Relaxed structures from a DFT study of the reaction O-H* + O-InMe2* → (O)2InMe* + CH4 (later ligand exchange; following O-H* + InMe3 → O-InMe2* + CH4; the grafted In is bonded to one O and one OH of the surface) on hydroxylated wurtzite ZnO(0001), with 5.6 bridging OH per nm²

They can include metastable forms and reference structures, such as a clean host or a free molecule. Learned potentials proposed many of the starting structures, and made any amorphous part.

A slab (CH13InO54Zn48), relaxed in r2SCAN+rVV10 with the first 54 atoms held:
117
Lattice="11.174 0 0 -5.587 9.677 0 0 0 27.5" pbc="T T F"
H 0.863 1.576 6
H 6.45 1.576 6
H 0.863 4.802 6
H 6.45 4.802 6
H 0.863 8.027 6
H 6.45 8.027 6
O 0.86 1.577 6.964
O 6.447 1.577 6.964
O 3.672 3.197 6.997
O 9.259 3.197 6.997
O 0.86 4.803 6.964
O 6.447 4.803 6.964
O -1.915 6.423 6.997
O 3.672 6.423 6.997
O 0.86 8.028 6.964
O 6.447 8.029 6.964
O -1.915 9.648 6.997
O 3.672 9.648 6.997
Zn 4.475 1.585 7.592
Zn 10.062 1.585 7.592
Zn 1.898 3.19 7.626
Zn 7.486 3.19 7.626
Zn -1.112 4.81 7.592
Zn 4.475 4.81 7.592
Zn -3.688 6.416 7.626
Zn 1.898 6.416 7.626
Zn -1.112 8.036 7.592
Zn 4.475 8.036 7.592
Zn -3.688 9.642 7.626
Zn 1.898 9.642 7.626
O 4.606 1.587 9.586
O 10.193 1.587 9.586
O 1.752 3.179 9.559
O 7.339 3.179 9.559
O -0.981 4.812 9.586
O 4.606 4.812 9.586
O 1.752 6.405 9.559
O 7.339 6.405 9.559
O -0.981 8.038 9.586
O 4.606 8.038 9.586
O -3.836 9.63 9.559
O 1.752 9.63 9.559
Zn 3.638 3.2 10.166
Zn 9.225 3.2 10.166
Zn -1.949 6.425 10.166
Zn 3.638 6.425 10.166
Zn -1.949 9.651 10.166
Zn 3.638 9.651 10.166
Zn 0.864 1.565 10.272
Zn 6.451 1.565 10.272
Zn 0.864 4.791 10.272
Zn 6.451 4.79 10.272
Zn 0.864 8.016 10.272
Zn 6.451 8.016 10.272
O -1.995 6.397 12.119
O 3.626 6.439 12.138
O -1.973 9.609 12.109
O 3.649 9.66 12.134
O 0.904 1.593 12.238
O 6.418 1.554 12.216
O 3.566 3.153 12.16
O 9.167 3.228 12.185
O 6.406 4.77 12.195
O 6.47 8.017 12.191
O 0.934 8.061 12.209
O 0.877 4.818 12.274
Zn 10.172 1.598 12.687
Zn 4.515 4.785 12.719
Zn -0.998 8.013 12.67
Zn 4.522 1.532 12.785
Zn -1.025 4.853 12.787
Zn 4.597 8.041 12.771
Zn 7.422 0.007 12.911
Zn 7.277 3.172 12.894
Zn 7.336 6.386 12.863
Zn 1.821 6.455 12.916
Zn -3.777 9.604 12.893
Zn 1.775 3.201 12.995
O 4.417 4.737 14.648
O -0.867 7.847 14.558
O 4.434 1.411 14.717
O -0.974 1.717 14.652
O 4.686 8.08 14.701
O -1.057 4.844 14.805
O 7.272 6.24 14.78
O -3.758 9.575 14.831
O 7.562 0.109 14.882
O 7.245 3.126 14.895
O 1.901 6.529 14.922
Zn 9.117 3.233 14.974
O 1.711 3.231 15.096
Zn -2.053 6.482 15.35
Zn 3.83 6.466 15.334
Zn 9.452 0.024 15.358
Zn 0.828 1.454 15.408
Zn 3.687 3.085 15.365
Zn 0.893 8.191 15.381
Zn 6.198 4.736 15.545
Zn 0.78 5.008 15.499
Zn -1.857 9.357 15.458
Zn 6.195 1.438 15.672
Zn 6.539 7.933 15.71
O 10.994 0.191 16.726
O 5.269 3.071 16.722
O 5.373 6.367 16.713
O -2.605 7.817 16.745
O -0.024 9.35 16.745
O 0.138 6.026 17.192
H 10.884 0.333 17.67
H 5.153 3.033 17.675
H 5.27 6.331 17.667
In -0.915 7.893 17.922
H 0.37 5.559 18.002
C -0.754 7.707 20.058
H -1.103 6.724 20.37
H 0.284 7.835 20.361
H -1.362 8.467 20.546

A slab (CH13InO54Zn48), relaxed in r2SCAN+rVV10 with the first 54 atoms held:
117
Lattice="11.174 0 0 -5.587 9.677 0 0 0 27.5" pbc="T T F"
H 0.863 1.576 6
H 6.45 1.576 6
H 0.863 4.802 6
H 6.45 4.802 6
H 0.863 8.027 6
H 6.45 8.027 6
O 0.86 1.577 6.964
O 6.447 1.577 6.964
O 3.672 3.197 6.997
O 9.259 3.197 6.997
O 0.86 4.803 6.964
O 6.447 4.803 6.964
O -1.915 6.423 6.997
O 3.672 6.423 6.997
O 0.86 8.028 6.964
O 6.447 8.029 6.964
O -1.915 9.648 6.997
O 3.672 9.648 6.997
Zn 4.475 1.585 7.592
Zn 10.062 1.585 7.592
Zn 1.898 3.19 7.626
Zn 7.486 3.19 7.626
Zn -1.112 4.81 7.592
Zn 4.475 4.81 7.592
Zn -3.688 6.416 7.626
Zn 1.898 6.416 7.626
Zn -1.112 8.036 7.592
Zn 4.475 8.036 7.592
Zn -3.688 9.642 7.626
Zn 1.898 9.642 7.626
O 4.606 1.587 9.586
O 10.193 1.587 9.586
O 1.752 3.179 9.559
O 7.339 3.179 9.559
O -0.981 4.812 9.586
O 4.606 4.812 9.586
O 1.752 6.405 9.559
O 7.339 6.405 9.559
O -0.981 8.038 9.586
O 4.606 8.038 9.586
O -3.836 9.63 9.559
O 1.752 9.63 9.559
Zn 3.638 3.2 10.166
Zn 9.225 3.2 10.166
Zn -1.949 6.425 10.166
Zn 3.638 6.425 10.166
Zn -1.949 9.651 10.166
Zn 3.638 9.651 10.166
Zn 0.864 1.565 10.272
Zn 6.451 1.565 10.272
Zn 0.864 4.791 10.272
Zn 6.451 4.79 10.272
Zn 0.864 8.016 10.272
Zn 6.451 8.016 10.272
O -1.995 6.397 12.119
O 3.627 6.438 12.138
O -1.973 9.609 12.109
O 3.649 9.659 12.134
O 0.904 1.593 12.238
O 6.418 1.554 12.217
O 3.566 3.153 12.16
O 9.166 3.228 12.185
O 6.405 4.771 12.195
O 6.47 8.017 12.191
O 0.934 8.061 12.209
O 0.877 4.818 12.274
Zn 10.172 1.598 12.687
Zn 4.515 4.785 12.719
Zn -0.998 8.012 12.67
Zn 4.522 1.531 12.784
Zn -1.025 4.853 12.786
Zn 4.597 8.041 12.772
Zn 7.422 0.007 12.911
Zn 7.277 3.172 12.894
Zn 7.336 6.386 12.864
Zn 1.821 6.455 12.916
Zn -3.778 9.604 12.893
Zn 1.775 3.201 12.995
O 4.417 4.736 14.649
O -0.867 7.847 14.559
O 4.434 1.411 14.715
O -0.975 1.717 14.65
O 4.688 8.079 14.702
O -1.057 4.843 14.805
O 7.273 6.24 14.781
O -3.758 9.575 14.831
O 7.563 0.109 14.881
O 7.244 3.126 14.896
O 1.903 6.529 14.921
Zn 9.117 3.232 14.973
O 1.711 3.232 15.095
Zn -2.052 6.481 15.35
Zn 3.832 6.466 15.335
Zn 9.453 0.023 15.358
Zn 0.827 1.454 15.406
Zn 3.686 3.084 15.367
Zn 0.894 8.191 15.382
Zn 6.198 4.737 15.545
Zn 0.78 5.009 15.496
Zn -1.857 9.358 15.457
Zn 6.196 1.439 15.671
Zn 6.543 7.932 15.716
O 10.992 0.191 16.727
O 5.266 3.069 16.723
O 5.376 6.367 16.714
O -2.606 7.818 16.744
O -0.024 9.351 16.744
O 0.138 6.031 17.189
H 10.873 0.342 17.668
H 5.15 3.023 17.676
H 5.274 6.325 17.669
In -0.917 7.895 17.921
H 0.387 5.574 17.999
C -0.743 7.724 20.059
H -0.852 6.682 20.358
H 0.231 8.091 20.378
H -1.522 8.31 20.546

A slab (CH13InO54Zn48), relaxed in r2SCAN+rVV10 with the first 54 atoms held:
117
Lattice="11.174 0 0 -5.587 9.677 0 0 0 27.5" pbc="T T F"
H 0.863 1.576 6
H 6.45 1.576 6
H 0.863 4.802 6
H 6.45 4.802 6
H 0.863 8.027 6
H 6.45 8.027 6
O 0.86 1.577 6.964
O 6.447 1.577 6.964
O 3.672 3.197 6.997
O 9.259 3.197 6.997
O 0.86 4.803 6.964
O 6.447 4.803 6.964
O -1.915 6.423 6.997
O 3.672 6.423 6.997
O 0.86 8.028 6.964
O 6.447 8.029 6.964
O -1.915 9.648 6.997
O 3.672 9.648 6.997
Zn 4.475 1.585 7.592
Zn 10.062 1.585 7.592
Zn 1.898 3.19 7.626
Zn 7.486 3.19 7.626
Zn -1.112 4.81 7.592
Zn 4.475 4.81 7.592
Zn -3.688 6.416 7.626
Zn 1.898 6.416 7.626
Zn -1.112 8.036 7.592
Zn 4.475 8.036 7.592
Zn -3.688 9.642 7.626
Zn 1.898 9.642 7.626
O 4.606 1.587 9.586
O 10.193 1.587 9.586
O 1.752 3.179 9.559
O 7.339 3.179 9.559
O -0.981 4.812 9.586
O 4.606 4.812 9.586
O 1.752 6.405 9.559
O 7.339 6.405 9.559
O -0.981 8.038 9.586
O 4.606 8.038 9.586
O -3.836 9.63 9.559
O 1.752 9.63 9.559
Zn 3.638 3.2 10.166
Zn 9.225 3.2 10.166
Zn -1.949 6.425 10.166
Zn 3.638 6.425 10.166
Zn -1.949 9.651 10.166
Zn 3.638 9.651 10.166
Zn 0.864 1.565 10.272
Zn 6.451 1.565 10.272
Zn 0.864 4.791 10.272
Zn 6.451 4.79 10.272
Zn 0.864 8.016 10.272
Zn 6.451 8.016 10.272
O 3.601 3.185 12.108
O 9.192 3.2 12.14
O 3.549 6.418 12.146
O -1.991 9.616 12.115
O 3.637 9.674 12.122
O 0.905 1.557 12.212
O 6.485 1.598 12.216
O 6.437 4.762 12.216
O -2.009 6.438 12.173
O 6.433 8.013 12.207
O 0.901 4.81 12.25
O 0.879 8.033 12.253
Zn 4.558 1.566 12.667
Zn 10.184 1.601 12.734
Zn -1.015 4.805 12.672
Zn 4.528 4.8 12.716
Zn 4.532 8.027 12.702
Zn -1.021 8.065 12.764
Zn 1.812 3.157 12.918
Zn 7.28 6.39 12.883
Zn -3.796 9.608 12.929
Zn 1.823 9.671 12.882
Zn 7.385 3.195 12.976
Zn 1.764 6.432 13.009
O 4.538 1.514 14.563
O 4.453 4.796 14.634
O -1.009 4.891 14.634
O 4.477 8.014 14.63
O -0.905 1.663 14.666
O 7.526 0.057 14.847
O -1.034 8.01 14.751
O 1.847 3.137 14.897
O 7.251 6.333 14.889
O -3.794 9.488 14.869
O 7.457 3.228 14.971
Zn -2.051 6.438 14.953
O 1.695 6.47 15.112
Zn 9.415 0.04 15.3
Zn 3.752 3.117 15.376
Zn -1.803 3.236 15.372
Zn 0.783 4.7 15.431
Zn 3.671 6.409 15.367
Zn 3.697 0.003 15.492
Zn 6.317 1.599 15.477
Zn 6.237 7.972 15.541
Zn 0.762 8.295 15.526
Zn 0.888 1.492 15.605
Zn 6.166 4.693 15.661
O 5.52 0.032 16.732
O 5.25 3.071 16.741
O -0.251 3.442 16.73
O 5.266 6.374 16.713
O 5.369 9.655 16.713
O 2.81 1.163 17.132
H 2.247 0.605 17.681
H -0.347 3.584 17.675
H 5.148 6.329 17.665
H 5.158 9.66 17.651
In 4.781 1.498 18.005
C 4.841 1.509 20.152
H 5.623 0.838 20.504
H 3.883 1.177 20.547
H 5.045 2.517 20.51

A slab (CH13InO54Zn48), relaxed in r2SCAN+rVV10 with the first 54 atoms held:
117
Lattice="11.174 0 0 -5.587 9.677 0 0 0 27.5" pbc="T T F"
H 0.863 1.576 6
H 6.45 1.576 6
H 0.863 4.802 6
H 6.45 4.802 6
H 0.863 8.027 6
H 6.45 8.027 6
O 0.86 1.577 6.964
O 6.447 1.577 6.964
O 3.672 3.197 6.997
O 9.259 3.197 6.997
O 0.86 4.803 6.964
O 6.447 4.803 6.964
O -1.915 6.423 6.997
O 3.672 6.423 6.997
O 0.86 8.028 6.964
O 6.447 8.029 6.964
O -1.915 9.648 6.997
O 3.672 9.648 6.997
Zn 4.475 1.585 7.592
Zn 10.062 1.585 7.592
Zn 1.898 3.19 7.626
Zn 7.486 3.19 7.626
Zn -1.112 4.81 7.592
Zn 4.475 4.81 7.592
Zn -3.688 6.416 7.626
Zn 1.898 6.416 7.626
Zn -1.112 8.036 7.592
Zn 4.475 8.036 7.592
Zn -3.688 9.642 7.626
Zn 1.898 9.642 7.626
O 4.606 1.587 9.586
O 10.193 1.587 9.586
O 1.752 3.179 9.559
O 7.339 3.179 9.559
O -0.981 4.812 9.586
O 4.606 4.812 9.586
O 1.752 6.405 9.559
O 7.339 6.405 9.559
O -0.981 8.038 9.586
O 4.606 8.038 9.586
O -3.836 9.63 9.559
O 1.752 9.63 9.559
Zn 3.638 3.2 10.166
Zn 9.225 3.2 10.166
Zn -1.949 6.425 10.166
Zn 3.638 6.425 10.166
Zn -1.949 9.651 10.166
Zn 3.638 9.651 10.166
Zn 0.864 1.565 10.272
Zn 6.451 1.565 10.272
Zn 0.864 4.791 10.272
Zn 6.451 4.79 10.272
Zn 0.864 8.016 10.272
Zn 6.451 8.016 10.272
O -1.994 6.397 12.119
O 3.628 6.441 12.139
O -1.976 9.609 12.11
O 3.648 9.659 12.133
O 0.905 1.592 12.238
O 6.417 1.553 12.217
O 3.565 3.154 12.16
O 9.166 3.229 12.184
O 6.404 4.769 12.195
O 6.47 8.018 12.193
O 0.934 8.061 12.209
O 0.879 4.818 12.274
Zn 10.172 1.599 12.682
Zn 4.514 4.786 12.719
Zn -0.998 8.014 12.669
Zn 4.521 1.532 12.785
Zn -1.023 4.853 12.786
Zn 4.598 8.044 12.774
Zn 7.422 0.006 12.912
Zn 7.276 3.171 12.893
Zn 7.336 6.384 12.858
Zn 1.821 6.455 12.915
Zn -3.779 9.604 12.899
Zn 1.774 3.199 12.996
O -0.976 1.72 14.642
O 4.417 4.739 14.65
O -0.868 7.849 14.558
O 4.432 1.412 14.716
O 4.689 8.087 14.706
O -1.054 4.843 14.805
O 7.276 6.234 14.775
O -3.763 9.573 14.84
O 7.561 0.108 14.883
O 7.244 3.124 14.894
O 1.903 6.53 14.92
Zn 9.117 3.234 14.971
O 1.711 3.231 15.097
Zn -2.051 6.48 15.347
Zn 3.832 6.47 15.333
Zn 9.45 0.032 15.363
Zn 0.821 1.456 15.413
Zn 3.686 3.086 15.366
Zn 0.891 8.189 15.382
Zn 6.199 4.734 15.544
Zn 0.783 5.008 15.499
Zn -1.858 9.357 15.46
Zn 6.193 1.438 15.672
Zn 6.545 7.922 15.704
O 10.972 0.224 16.739
O 5.268 3.07 16.722
O 5.382 6.37 16.71
O -2.604 7.811 16.744
O -0.029 9.351 16.744
O 0.148 6.03 17.191
H 10.844 0.397 17.675
H 5.155 3.031 17.675
H 5.284 6.341 17.666
In -0.917 7.892 17.922
H 0.421 5.589 18.002
C -0.735 7.706 20.056
H 0.318 7.685 20.334
H -1.215 6.787 20.389
H -1.213 8.552 20.548

A slab (CH13InO54Zn48), relaxed in r2SCAN+rVV10 with the first 54 atoms held:
117
Lattice="11.174 0 0 -5.587 9.677 0 0 0 27.5" pbc="T T F"
H 0.863 1.576 6
H 6.45 1.576 6
H 0.863 4.802 6
H 6.45 4.802 6
H 0.863 8.027 6
H 6.45 8.027 6
O 0.86 1.577 6.964
O 6.447 1.577 6.964
O 3.672 3.197 6.997
O 9.259 3.197 6.997
O 0.86 4.803 6.964
O 6.447 4.803 6.964
O -1.915 6.423 6.997
O 3.672 6.423 6.997
O 0.86 8.028 6.964
O 6.447 8.029 6.964
O -1.915 9.648 6.997
O 3.672 9.648 6.997
Zn 4.475 1.585 7.592
Zn 10.062 1.585 7.592
Zn 1.898 3.19 7.626
Zn 7.486 3.19 7.626
Zn -1.112 4.81 7.592
Zn 4.475 4.81 7.592
Zn -3.688 6.416 7.626
Zn 1.898 6.416 7.626
Zn -1.112 8.036 7.592
Zn 4.475 8.036 7.592
Zn -3.688 9.642 7.626
Zn 1.898 9.642 7.626
O 4.606 1.587 9.586
O 10.193 1.587 9.586
O 1.752 3.179 9.559
O 7.339 3.179 9.559
O -0.981 4.812 9.586
O 4.606 4.812 9.586
O 1.752 6.405 9.559
O 7.339 6.405 9.559
O -0.981 8.038 9.586
O 4.606 8.038 9.586
O -3.836 9.63 9.559
O 1.752 9.63 9.559
Zn 3.638 3.2 10.166
Zn 9.225 3.2 10.166
Zn -1.949 6.425 10.166
Zn 3.638 6.425 10.166
Zn -1.949 9.651 10.166
Zn 3.638 9.651 10.166
Zn 0.864 1.565 10.272
Zn 6.451 1.565 10.272
Zn 0.864 4.791 10.272
Zn 6.451 4.79 10.272
Zn 0.864 8.016 10.272
Zn 6.451 8.016 10.272
O 3.548 3.194 12.146
O -1.977 6.389 12.111
O 3.644 6.46 12.13
O -2 9.638 12.112
O 3.603 9.644 12.137
O 6.434 1.531 12.216
O 0.906 1.584 12.245
O 9.159 3.22 12.161
O 6.425 4.776 12.203
O 0.897 8.049 12.216
O 6.491 8.011 12.225
O 0.886 4.81 12.252
Zn 10.157 1.582 12.643
Zn 4.526 1.574 12.715
Zn 4.526 4.803 12.705
Zn -1.03 8.024 12.665
Zn -1.014 4.831 12.763
Zn 4.597 8.064 12.764
Zn 7.282 3.157 12.884
Zn 1.825 6.447 12.883
Zn 7.387 6.365 12.888
Zn -3.784 9.62 12.939
Zn 1.762 3.204 13.014
Zn 1.8 9.646 12.981
O 4.443 1.57 14.633
O 10.156 1.675 14.579
O 4.473 4.797 14.635
O -1.063 7.976 14.561
O -1.021 4.774 14.747
O 4.698 8.144 14.713
O 7.408 6.21 14.829
O 1.945 6.515 14.85
O 7.251 3.095 14.888
O -3.775 9.594 14.94
Zn 9.125 3.208 14.961
O 1.866 9.676 14.973
O 1.694 3.25 15.108
Zn 3.834 6.505 15.305
Zn 9.368 0.056 15.41
Zn 3.664 3.185 15.368
Zn -1.852 9.576 15.382
Zn 0.738 1.505 15.47
Zn 6.236 4.721 15.535
Zn 0.773 5.069 15.527
Zn -1.867 6.44 15.479
Zn 6.539 7.864 15.495
Zn 0.724 8.056 15.475
Zn 6.161 1.46 15.66
O 5.26 3.144 16.71
O 5.408 6.43 16.704
O -0.072 6.49 16.72
O -0.355 9.522 16.743
O 10.686 0.647 16.846
O -2.804 7.599 17.101
H 11.008 0.072 17.544
H 5.219 6.399 17.646
H -3.358 7.021 17.64
H 5.148 3.094 17.663
In -0.832 7.945 17.996
C -0.829 7.923 20.141
H -1.173 6.954 20.499
H 0.178 8.102 20.513
H -1.491 8.703 20.516

A slab (CH13InO54Zn48), relaxed in r2SCAN+rVV10 with the first 54 atoms held:
117
Lattice="11.174 0 0 -5.587 9.677 0 0 0 27.5" pbc="T T F"
H 0.863 1.576 6
H 6.45 1.576 6
H 0.863 4.802 6
H 6.45 4.802 6
H 0.863 8.027 6
H 6.45 8.027 6
O 0.86 1.577 6.964
O 6.447 1.577 6.964
O 3.672 3.197 6.997
O 9.259 3.197 6.997
O 0.86 4.803 6.964
O 6.447 4.803 6.964
O -1.915 6.423 6.997
O 3.672 6.423 6.997
O 0.86 8.028 6.964
O 6.447 8.029 6.964
O -1.915 9.648 6.997
O 3.672 9.648 6.997
Zn 4.475 1.585 7.592
Zn 10.062 1.585 7.592
Zn 1.898 3.19 7.626
Zn 7.486 3.19 7.626
Zn -1.112 4.81 7.592
Zn 4.475 4.81 7.592
Zn -3.688 6.416 7.626
Zn 1.898 6.416 7.626
Zn -1.112 8.036 7.592
Zn 4.475 8.036 7.592
Zn -3.688 9.642 7.626
Zn 1.898 9.642 7.626
O 4.606 1.587 9.586
O 10.193 1.587 9.586
O 1.752 3.179 9.559
O 7.339 3.179 9.559
O -0.981 4.812 9.586
O 4.606 4.812 9.586
O 1.752 6.405 9.559
O 7.339 6.405 9.559
O -0.981 8.038 9.586
O 4.606 8.038 9.586
O -3.836 9.63 9.559
O 1.752 9.63 9.559
Zn 3.638 3.2 10.166
Zn 9.225 3.2 10.166
Zn -1.949 6.425 10.166
Zn 3.638 6.425 10.166
Zn -1.949 9.651 10.166
Zn 3.638 9.651 10.166
Zn 0.864 1.565 10.272
Zn 6.451 1.565 10.272
Zn 0.864 4.791 10.272
Zn 6.451 4.79 10.272
Zn 0.864 8.016 10.272
Zn 6.451 8.016 10.272
O 3.549 3.192 12.147
O -1.988 6.39 12.114
O 3.638 6.45 12.124
O -1.99 9.637 12.109
O 3.604 9.65 12.139
O 6.436 1.535 12.216
O 0.902 1.584 12.25
O 9.164 3.214 12.171
O 6.431 4.786 12.206
O 0.898 8.049 12.216
O 6.492 8.008 12.214
O 0.882 4.808 12.253
Zn 4.527 1.573 12.716
Zn 10.159 1.58 12.667
Zn 4.531 4.801 12.704
Zn -1.03 8.019 12.667
Zn 4.598 8.055 12.739
Zn -1.019 4.838 12.762
Zn 7.28 3.163 12.881
Zn 1.824 6.445 12.882
Zn 7.379 6.38 12.923
Zn -3.777 9.608 12.923
Zn 1.764 3.205 13.011
Zn 1.798 9.646 12.976
O 4.451 1.57 14.635
O 10.163 1.667 14.625
O 4.477 4.791 14.632
O -1.051 7.967 14.563
O -1.03 4.782 14.748
O 4.686 8.123 14.673
O 1.941 6.509 14.847
O 7.252 3.104 14.887
O 7.385 6.253 14.863
O -3.746 9.587 14.905
O 7.456 0.001 14.972
Zn 9.123 3.213 14.95
O 1.695 3.246 15.113
Zn 3.831 6.497 15.3
Zn 9.37 0.018 15.38
Zn 0.776 1.478 15.438
Zn 3.67 3.184 15.367
Zn -1.839 9.569 15.378
Zn 6.239 4.741 15.539
Zn 0.766 5.07 15.526
Zn -1.886 6.45 15.488
Zn 0.729 8.051 15.475
Zn 6.486 7.929 15.595
Zn 6.165 1.465 15.659
O 10.9 0.258 16.746
O 5.269 3.147 16.711
O 5.38 6.435 16.711
O -0.068 6.482 16.729
O -0.34 9.521 16.742
O -2.781 7.608 17.126
H 5.172 6.459 17.65
H 10.786 0.429 17.685
H 5.152 3.106 17.664
H -3.345 7.049 17.674
In -0.813 7.946 18.002
C -0.756 7.937 20.149
H -0.254 7.038 20.501
H -1.772 7.956 20.54
H -0.221 8.814 20.51
